First-principles data

We ran r2SCAN meta-GGA on yttrium disilicide (C2/m, no. 12) and found that its minimum pair distance r_min around Y sites is 2.944 angstrom.